First-principles data

Task: estimate the PBEsol result for PdHg6 [R-3m] (on the lattice of PdAu6).
Answer: electronic density of states near the Fermi level (within about 0.2 eV) 0.344 states/eV per atom

Task: estimate the HISS result for Cr3Si-type Nb3Al (at 4.5 GPa).
Answer: electronic density of states near the Fermi level (within about 0.2 eV) 1.203 states/eV per atom

Task: estimate the WC result for Pt2Pd5 [C2/m] (+2% biaxial strain in the (001) plane).
Answer: electronic density of states near the Fermi level (within about 0.2 eV) 2.013 states/eV per atom

Task: estimate the rev-vdW-DF2 result for Ti3S5Se [P3m1].
Answer: electronic density of states near the Fermi level (within about 0.2 eV) 0.585 states/eV per atom

Task: estimate the HSE06 result for rhombohedral DyOF.
Answer: electronic density of states near the Fermi level (within about 0.2 eV) 1.082 states/eV per atom, degree of spin polarisation around E_F -100 % and maximum spin magnetic moment on a single atom 4.934 μ_B

Q: What does TM give for MgPt4PdSb [P4/mmm]?
A: The electronic density of states near the Fermi level (within about 0.2 eV) is 0.370 states/eV per atom.

Q: What does r2SCAN give for FePtO3 [R-3] (remark: not the ground state)?
A: The electronic density of states near the Fermi level (within about 0.2 eV) is 0.771 states/eV per atom and the maximum spin magnetic moment on a single atom is 3.741 μ_B.

Q: What does TM give for Fe6Ga2N [P4/mmm] (+0.8% biaxial strain in the (001) plane)?
A: The electronic density of states near the Fermi level (within about 0.2 eV) is 0.798 states/eV per atom, the degree of spin polarisation around E_F is -12.69 % and the maximum spin magnetic moment on a single atom is 2.253 μ_B.